Simulation summary

extra Mo atom in phosphosilicate glass with one P to eight Si, +3 charge state, Fermi level at the middle of the gap, averaged over supercells using the most stable site in each by DD-PBE0 on r2SCAN geometries (remark: not checked against measurements; the glass is a bond-switching model) → solution energy with a gas-phase Mo atom as reference -0.43 eV
interstitial Ga atom in amorphous hydrogenated silicon carbonitride, a-SiCN:H, containing 21 at.% H, +2 charge state, Fermi level at the middle of the gap, averaged over supercells using the most stable site in each by DD-PBE0 on r2SCAN geometries (remark: not checked against measurements; the glass is a bond-switching model; the guest binds to a flaw of the glass in some cells; the glass settled further in some cells) → solution energy with a gas-phase Ga atom as reference -1.22 eV
rhodium metal [Fm-3m, no. 225], Ag substitutional (Ag_Rh) by optB86b-vdW on r2SCAN geometries (remark: not checked against measurements) → heat of solution of Ag from bulk silver 1.06 eV
trinickel aluminide [Pm-3m, no. 221], one B atom captured by the Ni monovacancy, B next to 5 Ni, including the vacancy's formation, B taken from α-rhombohedral B, removed Ni referred to the pure element by r2SCAN+rVV10 on rescaled r2SCAN geometries (remark: not checked against measurements; run without spin, though r2SCAN would give the crystal moments) → E_sol (no ZPE) 0.44 eV
HfO2 glass, one He atom, most stable location in one simulation box, center-to-nearest-atom distance in undisturbed glass: 2.31 Å, shortest contact: He···O 2.39 Å by rev-vdW-DF2 on r2SCAN+rVV10 geometries (remark: not checked against measurements; a learned potential made the glass) → gas insertion energy E_ins (w.r.t. the free gas, negative for binding) 0.27 eV
rhodium aluminide [Pm-3m, no. 221], one N atom captured by the Al monovacancy, N coordinated by 4 Al and 1 Rh, one Rh displaced from its site onto the Al sublattice, vacancy formation energy included, N from NH3 with H2 as by-product, removed Al referenced to elemental Al by RPBE on rescaled r2SCAN geometries (remark: not checked against measurements) → E_sol (no ZPE) 5.55 eV, heat of solution with the ZPE correction calculated in r2SCAN 5.14 eV
additional silicon atom in the amorphous Ti42C17N41 matrix, geometry-optimized from the largest cavities, site average by RPBE on r2SCAN geometries (remark: not checked against measurements; a learned potential made the glass) → heat of solution relative to bulk Si 0.47 eV
interstitial Ru atom in amorphous hydrogenated silicon carbonitride, a-SiCN:H, containing 39 at.% H, +2 charge state, Fermi level at the middle of the gap, averaged over supercells using the most stable site in each by PBEsol on r2SCAN geometries (remark: not checked against measurements; the glass is a bond-switching model; the glass settled further in some cells) → heat of solution relative to bulk Ru 4.34 eV, solution energy with a gas-phase Ru atom as reference -3.43 eV
OSG network (SiCOH) of composition Si32C16O48H32 whose bridging units are 25% CH2, one NH3 molecule, at the minimum-energy site of one simulation cell, centre 2.08 Å from the closest atom of the guest-free glass, closest contact H···H = 2.28 Å by PBE0-D3(BJ) on r2SCAN+rVV10 geometries (remark: not checked against measurements; the glass is a bond-switching model) → gas insertion energy E_ins (w.r.t. the free gas, negative for binding) -0.44 eV
additional lithium atom in the amorphous InGaZnO4 matrix, +1 charge state, Fermi level at the middle of the gap, averaged over supercells using the most stable site in each by PBEsol on r2SCAN geometries (remark: not checked against measurements; a learned potential made the glass) → heat of solution relative to bulk Li -3.44 eV, solution energy with a gas-phase Li atom as reference -5.12 eV
amorphous silicon oxycarbide with 9% C and no H (modelled as Si42C10O64), one CH4 molecule, at one cell's lowest site, centred 3.35 Å from the nearest atom of the undisturbed glass, closest contact H to O 3.01 Å by rev-vdW-DF2 on r2SCAN+rVV10 geometries (remark: not checked against measurements; the glass is a bond-switching model) → gas insertion energy E_ins (w.r.t. the free gas, negative for binding) -0.36 eV
an extra Ga atom in organosilicate glass (SiCOH) with two methyl groups to three Si, charge 0, mean over cells' lowest sites by DD-PBE0 on r2SCAN geometries (remark: not checked against measurements; the glass is a bond-switching model) → solution energy with a gas-phase Ga atom as reference -0.04 eV
trinickel silicide [Pm-3m, no. 221], one N atom captured by the Ni monovacancy, N coordinated by 5 Ni, vacancy formation energy included, N from NH3 releasing H2, removed Ni referenced to elemental Ni by r2SCAN meta-GGA (remark: not checked against measurements) → E_sol (no ZPE) 3.67 eV, E_sol (with ZPE) 3.27 eV
amorphous SiO2 of ordinary density, built by bond switching, one Kr atom, at one cell's lowest site, centred 3.25 Å from the nearest atom of the undisturbed glass, closest contact Kr to O 3.27 Å by r2SCAN+rVV10 (remark: not checked against measurements; the glass is a bond-switching model) → gas insertion energy E_ins (w.r.t. the free gas, negative for binding) -0.32 eV, ZPE correction to the solution energy 0.01 eV
one extra Al atom in porous carbon-doped silicon oxide (SiCOH) with two methyl groups for each three Si, +1 charge state, Fermi level at the middle of the gap, averaged over supercells using the most stable site in each by HSE06 on r2SCAN geometries (remark: not checked against measurements; the glass is a bond-switching model) → solution energy with a gas-phase Al atom as reference -2.91 eV
interstitial Al atom in normal-density a-SiO2 generated by bond switching, +2 charge state, Fermi level at the middle of the gap, averaged over supercells using the most stable site in each by r2SCAN+rVV10 on r2SCAN geometries (remark: not checked against measurements; the glass is a bond-switching model) → heat of solution relative to bulk Al 2.41 eV, solution energy with a gas-phase Al atom as reference -1.32 eV
amorphous hydrogenated silicon nitride (SiN:H) with 20 atomic percent hydrogen (simulation cell Si44N62H26), one Ne atom, most stable location in one simulation box, center-to-nearest-atom distance in undisturbed glass: 2.12 Å, shortest contact: Ne···H 2.16 Å by r2SCAN on r2SCAN+rVV10 geometries (remark: not checked against measurements; the glass is a bond-switching model) → gas insertion energy E_ins (w.r.t. the free gas, negative for binding) 0.10 eV
P-doped silica glass (PSG, atomic P/Si = 1/8, Si32P4O74 supercell), one H2O molecule, most stable location in one simulation box, center-to-nearest-atom distance in undisturbed glass: 1.96 Å, shortest contact: H···O 1.63 Å by PBE0-D3(BJ) on r2SCAN+rVV10 geometries (remark: not checked against measurements; the glass is a bond-switching model) → gas insertion energy E_ins (w.r.t. the free gas, negative for binding) -0.56 eV
niobium metal [Im-3m, no. 229], C bound to a monovacancy, 6 Nb in the C coordination shell, counting the energy to form the vacancy, C chemical potential set by diamond by r2SCAN meta-GGA (remark: not checked against measurements) → E_sol (no ZPE) 1.36 eV
Si3N4 glass, one N2 molecule, at the minimum-energy site of one simulation cell, centre 2.52 Å from the closest atom of the guest-free glass, closest contact N···N = 2.39 Å by r2SCAN on r2SCAN+rVV10 geometries (remark: not checked against measurements; a learned potential made the glass; for the intact gas, which may also react with the glass) → gas insertion energy E_ins (w.r.t. the free gas, negative for binding) 1.54 eV
additional copper atom in the amorphous TiSi2O6 matrix, +2 charge state, Fermi level at the middle of the gap, averaged over supercells using the most stable site in each by DD-PBE0 on r2SCAN geometries (remark: not checked against measurements; a learned potential made the glass) → solution energy with a gas-phase Cu atom as reference -2.69 eV
an extra Hf atom in amorphous TaN, relaxed from the largest voids, mean over sites by r2SCAN meta-GGA (remark: not checked against measurements; a learned potential made the glass) → heat of solution relative to bulk Hf -0.84 eV
an extra La atom in organosilicate glass (SiCOH) with two methyl groups to three Si, charge +1, Fermi level at mid-gap, mean over cells' lowest sites by PBEsol on r2SCAN geometries (remark: not checked against measurements; the glass is a bond-switching model) → heat of solution relative to bulk La -0.71 eV, solution energy with a gas-phase La atom as reference -5.46 eV
titanium trialuminide [I4/mmm, no. 139], Cu dopant on an Al site (Cu_Al), lowest-energy inequivalent site by optB86b-vdW on r2SCAN geometries (remark: not checked against measurements) → solution energy of Cu relative to bulk Cu and bulk Al 0.72 eV